First-principles data

Within r2SCAN-D4//ωB97X-D3(BJ), dissociative ionization of gas-phase IrF₃ by electron impact to give IrF₂⁺ + F + 2e⁻ (remark: not checked against measurements) is found to have a thermodynamic threshold (T = 0 K) of 13.74 eV.

A vacancy of Zn next to interstitial H in wurtzite ZnO [P63mc] (in its lowest form at each charge) was studied in DFT-HSE06 (remark: not checked against measurements), where its formation energy change ΔE_form of the defect in charge state 0 for a -1.5% hydrostatic change in cell volume equals 21 meV, its formation energy change ΔE_form of the defect in charge state 0 for a +1.5% hydrostatic change in cell volume equals -43 meV, its change in defect formation energy at -2% biaxial strain in the (001) plane for charge state 0 equals -10 meV, its change in defect formation energy at +2% biaxial strain in the (001) plane for charge state 0 equals -89 meV, its change in defect formation energy at -1% strain under uniaxial stress along [100] for charge state 0, most favorable orientation equals -5 meV and its change in defect formation energy at +1% strain under uniaxial stress along [100] for charge state 0, most favorable orientation equals -18 meV.

single Ag adatom on a free-standing pristine 1T-TiS₂ monolayer (where the atom settles on the sheet) was studied in r2SCAN+rVV10 (remark: this method missed its lab check), where its distance of the atom from the monolayer mid-plane equals 2.99 Å.

Within r2SCAN+rVV10, the reaction Si-O + H2O → Si-OH + H-O of one molecule with one Si-O bond in amorphous ZrSiO4 (at one 1.58 Å bond picked as typical, with the attacked Si bonded to 4 O, and the leaving O to 1 Si and 1 Zr at an angle of 140° to the bond, with the molecule beside it, before it reacts) (remark: a learned potential made the glass; other bonds change too) is found to have a q_Bader(attacked Si) of 3.24 e, a net Bader charge on the departing O of -1.46 e, an atoms-in-molecules (AIM) net charge of the molecule's oxygen of -1.31 e and a Bader charge q(H) of the transferred atom of 0.65 e.

Within binary-encounter-Bethe (BEB) theory on Hartree-Fock orbitals with an ωB97M-V threshold, gaseous WFCl3 (name: trichlorofluorotungsten) (remark: not checked against measurements; Hartree-Fock's electronic state may differ from DFT's) is found to have a total ionization cross section at an incident electron energy of 70 eV of 13.8 Å², a total ionization cross section at an incident electron energy of 100 eV of 13.5 Å², a total ionization cross section at an incident electron energy of 200 eV of 10.9 Å², a total ionization cross section at an incident electron energy of 500 eV of 6.50 Å² and a total ionization cross section at an incident electron energy of 1000 eV of 3.97 Å².

the fragmentation of gaseous V(OH)₂ into V(OH) and OH⁻ upon electron capture was studied in CCSD(T)//ωB97X-D3(BJ) (remark: not checked against measurements), where its thermodynamic threshold (T = 0 K) equals 3.64 eV.

H_i in a-In₂O₃ (total charge -1, r(H–In)₁ = 1.89 Å, r(H–In)₂ = 2.04 Å, r(H···O) = 2.60 Å to the nearest O) was studied in DFT-r2SCAN (remark: a learned potential made the glass; this method's wavenumbers just missed their lab check), where its harmonic ν_max of H equals 1318 cm^-1 and its Bader charge of the hydrogen atom equals -0.46 e.

An O atom (bonded to 1 In and 2 Ga at 1.83 to 2.13 Å) in amorphous InGaZnO4 (cooled at 3 K/ps) (defect-free, quenched sample 1) was studied in r2SCAN with semicore states (remark: such values missed their lab check; a learned potential made the glass), where its ¹⁷O quadrupole coupling constant (C_Q) equals 6.11 MHz.